Simulation summary

Crystal & System & Method & Remark & Result \\
\hline
a 3-atom Nb cluster on monolayer 1T-SnS2 & lowest form found, including any reaction with the surface & r2SCAN+rVV10 & it reacts with the surface, and a lower structure may well be missing & minimum Nb-Nb interatomic distance in the cluster 3.13 angstrom; shortest interatomic distance to S in the surface 2.28 angstrom; total Bader charge of the cluster 5.21 e; net Hirshfeld spin moment of the cluster 0.7 Bohr magnetons; cluster–substrate binding energy excluding the relaxation of the detached cluster (positive = bound) 17.36 eV \\
hydroxylated hexagonal La2O3(0001), with 10.0 OH per nm² & surface O atom (bonded to 2 La, and to Al of the adsorbate; 0.1 Å below the adsorbate-free surface's top heavy atom; one of 2 alike) beside the adsorbed product of the step O-H* + O-AlMeCl* → (O)2AlCl* + CH4 (earlier: AlMe2Cl monomer binds at O-H and loses Me as CH4), coverage 0.83 per nm² & r2SCAN ΔSCF on r2SCAN+rVV10 geometries & its lab check passed, but had no case like this; one of several forms of this termination; the surface is metastable, as it has a lower form; the substrate's O line converged slowly; the product may have lower forms & initial-state contribution to the O 1s core-level shift relative to the substrate peak -0.23 eV \\
pristine copper (100) substrate & C atom (bonded to 3 H and Si; one of 3 alike) of intact adsorbed SiMe3(NMe2), surface coverage 0.99 nm⁻² & RPBE ΔSCF on r2SCAN+rVV10 geometries & its lab check passed, but had no case like this; the hole is probably overscreened in this small cell & C 1s core-level binding energy relative to EF (calibrated against one experimental peak) 284.47 eV \\
a-InZnO (In:Zn = 5:1) & In atom (bonded to 5 O; 2.85 Å from the defect) at two interstitial H from a split H2 (charge 0; as one H on metal and a hydroxyl; the metals nearest to either H are In at 1.8 Å, Zn at 2.3 Å, Zn at 2.4 Å, In at 2.8 Å and In at 2.8 Å) & HSE06 on r2SCAN geometries & such values missed their lab check, which had only other elements; a learned potential made the glass & ¹¹⁵In quadrupolar coupling constant C_Q -266 MHz \\
SiH4* → SiH3* + H* on F-precovered, Si-terminated NbSi2(10-12) (16.3 F/nm²) & slab area 1.53 × 10⁻¹⁴ cm² per cell & harmonic transition-state theory on optB88-vdW//rev-vdW-DF2 & the same calculation in rev-vdW-DF2 missed its lab check on clean surfaces' barriers; the surface itself rearranges; it may split as it lands; the layer has a lower arrangement that the search missed; the layer rearranges into a higher form than its reference, and a lower one may exist; may include a further rebuilding of the surface & log10 of the forward rate constant in s⁻¹ at 200 °C -6.5; log10 of the forward rate constant in s⁻¹ at 300 °C -3.4; log10 of the forward rate constant in s⁻¹ at 400 °C -1.3 \\
second intermediate in the aqueous cleavage of the Si-O bond of Si(NH2)2(OH)-OSiH3 (a cluster model of silicon oxynitride) by water (helped by NH3) & 3 further explicit waters, etchant at 1 mol/L, associative path; at this point: adduct & ωB97M-V/SMD//B3LYP-D4 & - & Wiberg index of the scissile Si–O bond to the leaving group 0.64; IAO partial charge of the central Si 1.81 e; intrinsic atomic orbital (IAO) charge of the departing oxygen -1.03 e \\
gas-phase dissociation NbHEt4 → NbHEt3 + C2H5 & - & r2SCAN-D4//ωB97X-D3(BJ) & not checked against measurements & 0 K bond dissociation energy 1.79 eV \\
monoclinic Ga2O3 & nearest-neighbor Sn_Ga–Ca_Ga pair, charge +1, spin 1/2, on the Ga site with 6 O at a mean 2.00 Å and the Ga site with 6 O at a mean 2.00 Å, about C1 symmetry, nucleus: Ga with 6 O at 1.93 to 2.06 Å, 2.06 Å from the atom with the most spin & HSE06 hybrid DFT & the isotropic part lacks core polarization & isotropic hf interaction constant a of ⁶⁹Ga -45.4 MHz; Ga-69 dipolar hyperfine constant A_dip (A∥ = A_iso + 2A_dip) -0.56 MHz \\
rutile GeO2 (P42/mnm) with H at 2.08% of the O positions and a dopant density of 1.5 × 10²¹ /cm³ & periodic neutral impurities, r2SCAN lattice of the undoped host & r2SCAN meta-GGA & not checked against measurements & average linear lattice strain if the cell were allowed to relax 0.359 %; relative change in lattice parameter c on relaxing the cell 0.234 %; lattice strain perpendicular to the c axis upon cell relaxation 0.421 %; Δa/a per unit doping concentration 2.40 Å3; calculated Eg(strained) − Eg(unstrained) for the dopant-induced lattice strain alone -0.138 eV \\
amorphous Ga-Zn oxide (Ga:Zn = 1:1) & Ga atom (bonded to 4 O at 1.81 to 1.91 Å), defect-free, quenched sample 5 & r2SCAN with semicore states & such values missed their lab check; a learned potential made the glass & ⁷¹Ga quadrupole coupling C_Q (eQV_zz/h) -19.1 MHz \\
a-GaZnO (Ga:Zn = 2:1) & Ga atom (bonded to 4 O; 1.90 Å from the defect) at an O vacancy (charge +2; the missing O was bonded to 2 Ga and 1 Zn; nearest metals Ga at 1.9 Å, Ga at 2.1 Å, Zn at 2.5 Å, Ga at 3.4 Å and Ga at 3.5 Å) & r2SCAN meta-GGA & such values missed their lab check; a learned potential made the glass & ⁷¹Ga quadrupole coupling C_Q (eQV_zz/h) 17.0 MHz; asymmetry ηQ of the quadrupole coupling tensor 0.68 \\
amorphous InGaZnO4 of low density (4.75 g/cm³) & O atom (bonded to 1 Ga and 2 Zn; 3.09 Å from the defect) at two interstitial H from a split H2 (charge 0; as one H on metal and a hydroxyl; the metals nearest to either H are Zn at 1.6 Å, Ga at 2.5 Å, Zn at 2.5 Å, Ga at 3.2 Å and In at 3.7 Å) & HSE06 on r2SCAN geometries & such values missed their lab check; a learned potential made the glass & C_Q(¹⁷O) 4.85 MHz \\